{"compound": "initially bare GaN(10-10), after replacing 2.0 N per nm² by 3 Br each", "system": "0.99 nm² supercell", "method": "rev-vdW-DF2//r2SCAN+rVV10", "ΔV_vac relative to the unmodified surface, referenced to the bulk-like potential in the slab interior [eV]": 1.07}
{"compound": "gaseous CoCp(SMe2)", "system": "name: (cyclopentadienyl)(dimethyl sulfide)cobalt", "method": "ωB97X-D3(BJ)", "shortest distance from the central cobalt atom to a ligand carbon atom [Å]": 2.121, "max. central atom-ligand distance d(Co-C) [Å]": 2.212, "interatomic distance d(Co-S) [Å]": 2.219, "∠Cp–Co–S [deg]": 144}
{"compound": "gas-phase ligand transfer Mo(allyl)Cp(CO)2 + SiCl4 → MoCpCl(CO)2 + SiCl3CH2CHCH2", "method": "PBE0-D3(BJ)//ωB97X-D3(BJ)", "remark": "not checked against measurements", "Δ_rH(298 K) [kJ/mol]": 92.7}
{"compound": "BiSbTe3", "space_group": "P2/m", "system": "carbon replacing bismuth, ordered alloy", "method": "r2SCAN+rVV10 with HSE06 band edges", "remark": "an unsure finite-size correction; a charge may not be stable; this method missed its lab check on levels", "zero-phonon line (ZPL) for hole capture at q = -1 [eV]": 0.43}
{"compound": "interstitial oxygen near the interface between amorphous HfO2 and the underlying amorphous InGaZnO4", "system": "d = 5.5 Å from interface 2 into a-HfO2, first shell: 2 Hf / 1 O (charge +2), 3 Hf (charge -2)", "method": "HSE", "remark": "one site in one model; shallow levels aren't counted; the defect moves or rebonds away from this site", "equilibrium charge state for E_F = E_VBM of a-InGaZnO4 [e]": 2, "most stable charge state when E_F lies at the CBM of a-InGaZnO4 [e]": -2}
{"compound": "reaction AlH2F* → AlHF* + H* on Al-terminated D023-ZrAl3(110)", "method": "RPBE//rev-vdW-DF2", "remark": "this method puts whole depositions too far uphill", "energy change of the surface reaction, each species adsorbed on its own [eV]": 0.12}
{"compound": "orthorhombic (Pca2_1) Hf0.5Zr0.5O2(001) ferroelectric capacitor with N-terminated TiN(111) electrodes at zero bias", "system": "8 cation planes thick, ordered alloy, rock-salt TiN strained to fit the film, abrupt single-domain model, polarization counted from cubic fluorite, with 1/2 O removed for each outermost cation at its top interface, polarized toward the top interface, planes counted from the interface that the polarization points away from", "method": "r2SCAN+rVV10", "remark": "not checked against measurements; an electrode reconstructed", "local cation–anion polar displacement normal to the interface at cation plane 2 [Å]": 0.31, "local cation–anion polar displacement normal to the interface at cation plane 3 [Å]": 0.32, "local cation–anion polar displacement normal to the interface at cation plane 4 [Å]": 0.32, "local cation–anion polar displacement normal to the interface at cation plane 5 [Å]": 0.33, "local cation–anion polar displacement normal to the interface at cation plane 6 [Å]": 0.32, "local cation–anion polar displacement normal to the interface at cation plane 7 [Å]": 0.30}
{"compound": "amorphous SiBCN with 8% H (modelled as Si28B24N54C8H10)", "system": "reaction B-N + CH3OH → B-OCH3 + H-N of one molecule with one B-N bond, at one 1.47 Å bond picked for a low product, with the attacked B bonded to 3 N, and the leaving N to 3 B at angles of 96° and 118° to the bond, in the product", "method": "r2SCAN+rVV10", "remark": "the glass is a bond-switching model; the molecule splits at another bond first; the attacked bond doesn't fully break", "distance between the attacked B and the leaving N [Å]": 1.67, "r(B_attacked–O_molecule) [Å]": 1.45, "O–H distance (O from the molecule, H the transferred atom) [Å]": 2.89, "N···H distance (leaving atom to transferred atom) [Å]": 1.03}
{"compound": "Rh(acac)3* -> Rh(CH3C(O)CHC(CH2)O)(acac)2* + H* on Rh(211), NH precoverage 5.6 per nm²", "system": "1.78 nm² cell, acac: acetylacetonate", "method": "rev-vdW-DF2", "remark": "this method missed its lab check on clean surfaces' barriers; any barrier to entering the layer is left out", "saddle-point energy with respect to the gaseous reactant [eV]": -0.67}
{"compound": "α-cristobalite SiO2(101) slab bearing 4.9 single silanols (≡Si-OH) per square nanometer of surface", "system": "band of the O-H stretch of weakly hydrogen-bonded OH bonded to Si (2 modes per cell) at the reacting site after the step Al-O-H* + HfCl4 → Al-O-HfCl3* + HCl (earlier: AlMe3 monomer binds at O-H and loses Me as CH4, then H2O replaces the grafted group's Me with OH, releasing CH4 (twice)), 1.6 nm² surface cell", "method": "GGA-PBEsol", "remark": "the product may have lower forms", "d_avg of the bonds involved in the stretching mode [Å]": 0.981}
{"compound": "gaseous MoCl4(OiPr)", "system": "name: tetrachloro(isopropoxo)molybdenum", "method": "G0W0@ωB97X-D3(BJ)//ωB97X-D3(BJ)", "remark": "not checked against measurements", "IE of occupied level 7, numbered from the top with degenerate levels merged [eV]": 11.8, "IE of occupied level 8, numbered from the top with degenerate levels merged [eV]": 12.4, "IE of occupied level 9, numbered from the top with degenerate levels merged [eV]": 12.6, "IE of occupied level 10, numbered from the top with degenerate levels merged [eV]": 12.8, "IE of occupied level 11, numbered from the top with degenerate levels merged [eV]": 13.2, "IE of occupied level 12, numbered from the top with degenerate levels merged [eV]": 13.3}
{"compound": "ZnO (zinc oxide)", "system": "chromium replacing zinc, charge state +1, 3 unpaired electrons, free-carrier scattering neglected, defect concentration 1 × 10²⁰ cm⁻³, directionally averaged", "method": "r2SCAN + T-matrix and Boltzmann transport", "remark": "this method missed its lab check on dopants that give free carriers; the defect's scattering is probably a little low; leaves out scattering by the defect's spin or reorientation", "reduction in lattice thermal conductivity at 300 K [%]": 29, "excess thermal resistivity at 300 K [m K/kW]": 8.5}
{"compound": "reaction Ir(C2H4)2(acac)* → Ir(CH3C(O)CC(CH3)O)(C2H4)2* + H* on Ir(211) precovered with 4.4 Al per nm²", "system": "1.82 nm² cell, acac: acetylacetonate", "method": "rev-vdW-DF2", "remark": "this method missed its lab check on clean surfaces' barriers; an adsorbed state may be short-lived; the barrier may be far too high, as the path may not begin at the reactant's lowest pose", "activation barrier relative to the adsorbed reactant [eV]": 0.56}
{"compound": "the gas-phase dissociative ionization e⁻ + Hf(OMe)4(thf) → Hf(OMe)4 + THF⁺ + 2 e⁻", "system": "thf: tetrahydrofuran", "method": "r2SCAN-D4//ωB97X-D3(BJ)", "remark": "not checked against measurements", "thermochemical threshold E_th(0 K) [eV]": 9.47}
{"compound": "vitreous InGaZnO4", "system": "reaction In-O + H2S → In-SH + H-O of one molecule with one In-O bond, average of 3 typical bonds", "method": "rev-vdW-DF2 on r2SCAN+rVV10 geometries", "remark": "the same calculation in r2SCAN+rVV10 missed its lab check on reaction energies; a learned potential made the glass; the search is unsure in glasses with a metal; many such bonds gave no path; at some sites the attacked bond doesn't fully break", "E(product) − E(empty glass) − E(free molecule) [eV]": 2.37}
{"compound": "3C-silicon carbide", "system": "boron-vacancy pair (B_Si–V_C), 3C polytype, charge +1, C3v symmetry, atom: the defect's B, with 3 C as neighbours", "method": "r²SCAN", "largest eigenvalue of the on-site force-constant matrix (all other atoms held fixed) [eV/Å²]": 22.6, "intermediate principal value of the onsite force-constant tensor Φ_ii (all other atoms clamped) [eV/Å²]": 22.5, "smallest eigenvalue of the on-site force-constant matrix with all other atoms held fixed [eV/Å²]": 14.8}
{"compound": "hydroxylated monoclinic HfO2 (-111) facet with 2.3 terminal OH and 2.3 μ-OH groups per nm²", "system": "N atom (in C8H21HfN2O; bonded to 2 C and Hf, and to Hf of the surface) of the adsorbed product of the step O-Hf(NEt2)3* + H2O → O-Hf(NEt2)2(OH)* + HNEt2 (earlier: Hf(NEt2)4 binds at O-H and loses NEt2 as HNEt2), areal coverage of 0.76 per square nanometer", "method": "PBEsol ΔSCF on r2SCAN+rVV10 geometries", "remark": "not checked against measurements; the product may have lower forms", "ΔE_B(N 1s) vs. N bonded to 2 C and Hf in gas-phase Hf[N(C2H5)2]4 [eV]": 0.42}
{"compound": "bare, unpassivated (100) TiN", "system": "adsorbed product of the step BCl3 → BCl2* + Cl*, areal coverage of 0.86 per square nanometer", "method": "r2SCAN on r2SCAN+rVV10 geometries", "remark": "the product may have lower forms", "work function with the adsorbate present [eV]": 4.20}
{"compound": "ZrO2 with the monoclinic P21/c structure and dual cation substitution by Si (3.12%) and Sn (3.12%)", "system": "cell and ions relaxed to zero stress, single Zr30SiSnO64 SQS cell", "method": "r2SCAN+rVV10", "mean strain-clamped static permittivity, electronic plus ionic": 19.1, "lowest principal clamped static permittivity ε^S": 15.9, "intermediate principal static dielectric constant at constant strain": 19.6, "largest principal static dielectric constant at fixed strain": 21.7}
{"compound": "gaseous Fe(C10H16N)2 (C10H16N has SMILES CC(C)(C)NCc1ccc[cH-]1)", "system": "from the crystal with space group P21, Z = 2 per primitive cell", "method": "rev-vdW-DF2", "magnitude of the molecular dipole [D]": 0.42, "average iron–carbon bond length [Å]": 2.041}
{"compound": "one-electron reduction of aqueous [TiF2(H2O)4]²⁺ to [TiF2(H2O)4]⁺", "method": "ωB97M-V/SMD//B3LYP-D4 with no outer waters and a literature proton hydration energy", "remark": "this method missed its lab check; the method's mean absolute error on like measurements is 0.49 V", "standard potential E° vs. SHE [V]": 1.25}
{"compound": "m-zirconia", "system": "magnesium-titanium pair (Mg_Zr–Ti_Zr), charge -1, spin 1/2, about C1 symmetry, nucleus: O with 3 Zr at 2.06 to 2.22 Å, 2.62 Å from the atom with the most spin", "method": "HSE", "remark": "this charge is never the stable one", "smallest-magnitude principal value of the ¹⁷O hyperfine tensor [MHz]": -3.52, "¹⁷O principal hyperfine coupling constant (middle by magnitude) [MHz]": -3.97, "largest-magnitude principal value of the ¹⁷O hyperfine tensor [MHz]": -38.1, "core spin-polarisation contribution to A_iso(¹⁷O) [MHz]": 9.62}
{"compound": "wurtzite AlN with Mg on 16.7% of the cation sites and Hf on 16.7% of the cation sites", "system": "(0001) film at -3% biaxial strain, one quasi-random Al32Mg8Hf8N48 cell, lowest unconstrained path found for polarization reversal in 48 formula units", "method": "DFT-LDA", "remark": "not checked against measurements", "ferroelectric switching barrier [meV per formula unit]": 67.6}
{"compound": "Zr(H3SiO4)2(H2O)6²⁺ (aq)", "system": "dodecahedral, singlet, ligand bound by 2 O, protonated at O ×6; ligand, in any protonation state: silicate", "method": "B3LYP-D4/C-PCM with no outer waters", "highest harmonic vibrational frequency [1/cm]": 3832}